crystal  symmetry  functional  magnetic moment per atom [Bohr magnetons per atom]
K4ZnSeS2  #2  HSE06 hybrid DFT  0.00
MgAlRhO4  #74  r2SCAN meta-GGA  0.00
Nb8InSb  #83  r2SCAN meta-GGA  0.00
PtBi3  Im-3  r2SCAN+rVV10  0.00
In7AlP8  #216  r2SCAN+rVV10  0.00
Y2AgGe3  P-6m2  r2SCAN meta-GGA  0.00
CdSc2O4  #62  HSEsol  0.00
BiGeSe3  #160  r2SCAN+rVV10  0.00
Tl2Ta3O6(TeO3)F3  P213  r2SCAN meta-GGA  0.00
gamma'-MoC  #194  r2SCAN meta-GGA  0.00
La3ScAl2O9  #165  r2SCAN meta-GGA  0.00
Ag3AsS4  #31  r2SCANh  0.00
pyrite PtP2  -  r2SCAN meta-GGA  0.00
IrP2  Fdd2  r2SCAN meta-GGA  0.00
Nb3S4  #176  r2SCAN meta-GGA  0.00
Ge5O6  F-43m  r2SCAN meta-GGA  0.00